{"compound": "HfNbS4", "space_group": "P2/m", "system": "substitutional Sb on the Nb site, site fraction 1/4", "method": "DFT-LDA", "DOS near EF (about ±0.4 eV) [states/eV per atom]": 0.279}
{"compound": "Ag2F", "space_group": "P-3m1", "system": "substitutional O on the F site, site fraction 1/9", "method": "WC", "DOS near EF (about ±0.4 eV) [states/eV per atom]": 0.117}
{"compound": "NaAu2", "space_group": "Fd-3m", "system": "neutral vacant Au site, supercell of 24 atoms", "method": "GGA-PBE", "DOS near EF (about ±0.4 eV) [states/eV per atom]": 0.262}
{"compound": "TiTaCN", "space_group": "R3m", "system": "neutral vacant Ta site, supercell of 28 atoms", "method": "GGA-PBE", "DOS near EF (about ±0.4 eV) [states/eV per atom]": 0.283}
{"compound": "Hf3NbC4", "space_group": "R-3m", "system": "neutral Nb antisite on the Hf site (site 1 of 2), supercell of 32 atoms", "method": "GGA-PBE", "DOS near EF (about ±0.4 eV) [states/eV per atom]": 0.241}
{"compound": "CoSi2", "space_group": "R-3m", "system": "substitutional Pd on the Co site, (111)-oriented, in-plane biaxial strain of -1%, 1 of 8 sites doped", "method": "SCAN", "DOS near EF (about ±0.4 eV) [states/eV per atom]": 0.293}
{"compound": "RuCuAl2", "space_group": "P4/mmm", "system": "neutral Ru antisite on the Cu site, supercell of 32 atoms", "method": "r²SCAN", "DOS near EF (about ±0.4 eV) [states/eV per atom]": 0.262}
{"compound": "MoReSn2S8", "space_group": "P3m1", "system": "neutral vacant Sn site (site 1 of 2), supercell of 36 atoms", "method": "DFT-LDA", "DOS near EF (about ±0.4 eV) [states/eV per atom]": 0.449}
{"compound": "Nb", "space_group": "Im-3m", "system": "neutral H interstitial, 32-atom cell", "method": "GGA-PBE", "remark": "doubtful", "DOS near EF (about ±0.4 eV) [states/eV per atom]": 1.314}
{"compound": "Fe3O4", "space_group": "I4_1/amd", "system": "substitutional Cu on the Fe site (4-fold site), site fraction 1/12", "method": "r²SCAN", "DOS near EF (about ±0.4 eV) [states/eV per atom]": 0.342, "spin polarization ratio near the Fermi energy [%]": -78.32, "net spin magnetic moment per cell [μB]": 23, "largest single-site spin moment (m_max) [μB]": 3.922}
{"compound": "MnP-type CoP", "system": "substitutional Cu on the Co site, site fraction 1/16", "method": "GGA-PBEsol", "DOS near EF (about ±0.4 eV) [states/eV per atom]": 0.517}
{"compound": "Sb", "space_group": "C2/m", "system": "Ge on a lattice site, 12.5% Ge doping, +0.75% biaxial strain in the (11-20) plane", "method": "GGA-PBEsol", "remark": "doubtful", "DOS near EF (about ±0.4 eV) [states/eV per atom]": 0.351}
{"compound": "Al3Sn", "space_group": "I4/mmm", "method": "PBE+D3(BJ)", "DOS near EF (about ±0.4 eV) [states/eV per atom]": 0.473}
{"compound": "TiTaMo2Si8", "space_group": "C222", "method": "LAK", "DOS near EF (about ±0.4 eV) [states/eV per atom]": 0.325}
{"compound": "FePdSi4", "space_group": "R-3m", "system": "neutral Fe vacancy, 24-atom cell", "method": "LDA (VWN)", "DOS near EF (about ±0.4 eV) [states/eV per atom]": 0.377}
{"compound": "Ta6SnPb", "space_group": "Pm-3", "system": "neutral Pb vacancy, 32-atom cell", "method": "GGA-PBE", "remark": "doubtful: the average over energy may be far from the value at the Fermi level itself, and can even change the other way", "DOS near EF (about ±0.4 eV) [states/eV per atom]": 1.016}
{"compound": "MnP-type PdSi", "space_group": "Pnma", "system": "neutral vacant Si site, supercell of 32 atoms", "method": "GGA-PBE", "DOS near EF (about ±0.4 eV) [states/eV per atom]": 0.260}
{"compound": "Ni4AuCuSn2", "space_group": "R-3m", "system": "substitutional Fe on the Ni site (next to 1 Au, 3 Cu, 6 Ni and 4 Sn), 6.25% Fe-doped", "method": "AM05", "DOS near EF (about ±0.4 eV) [states/eV per atom]": 0.605, "spin polarization ratio near the Fermi energy [%]": -12.25, "net spin magnetic moment per cell [μB]": 2.471, "largest single-site spin moment (m_max) [μB]": 2.135}
{"compound": "TiNb3Al2C2", "space_group": "P3m1", "system": "neutral vacant Nb site (site 2 of 3), supercell of 32 atoms", "method": "GGA-PBE", "DOS near EF (about ±0.4 eV) [states/eV per atom]": 0.354}
{"compound": "ZrTi3Si8", "space_group": "Cm", "method": "PW91", "DOS near EF (about ±0.4 eV) [states/eV per atom]": 0.278}
{"compound": "HfNbCN", "space_group": "R3m", "system": "substitutional W on the Nb site, site fraction 1/7", "method": "r²SCAN", "DOS near EF (about ±0.4 eV) [states/eV per atom]": 0.309}
{"compound": "WGe2", "space_group": "I4/mmm", "method": "WC", "DOS near EF (about ±0.4 eV) [states/eV per atom]": 0.294}
{"compound": "Ta3Al5", "space_group": "P4/mmm", "system": "substitutional Si on the Al site (next to 6 Al and 6 Ta), site fraction 1/20", "method": "DFT-LDA", "DOS near EF (about ±0.4 eV) [states/eV per atom]": 0.467}
{"compound": "TaSnS3Se", "space_group": "Pm", "method": "rev-vdW-DF2", "DOS near EF (about ±0.4 eV) [states/eV per atom]": 0.310}